Calculated properties

GeSc2Te4 (R-3m)
functional: HSE06 hybrid DFT
computed smallest direct gap: 1.543 eV

PbSO3 (P21/m)
functional: HSE06@PBE
computed smallest direct gap: 4.421 eV

Hf2S2TeSe (P3m1, no. 156), under biaxial strain of -1.2% in the (0001) plane
functional: PBE+D3(BJ)
strain normal to the (0001) plane: 0.536 %

SrFe2Sn9 (P6/mmm, no. 191)
functional: DFT (PBE)
volume: 26.2 Å³ per atom

Ti2SiGeO8 (Imm2, no. 44), under biaxial strain of -3% in the (001) plane
functional: HSE06 hybrid DFT
computed smallest direct gap: 3.275 eV

SnSSe, sheet, +2% biaxial strain in its plane
functional: HSE06 hybrid DFT
remark: doubtful
electron affinity: 5.24 eV

NiZnGa4 (C2/m, no. 12), under biaxial strain of -2.25% in the (001) plane
functional: MACE-MPA-0 (machine-learned potential)
volume: 16.6 Å³ per atom

Ti2Mo3Co3 (Amm2, no. 38)
functional: WC
density of states within about 0.2 eV of the Fermi level: 1.360 states/eV per atom